DFT results

At the r²SCAN level, Li4ZnGa in Cmcm shows a r2SCAN electron-phonon resistivity at 300 K in the lowest-resistivity direction of 18.68 micro-ohm cm.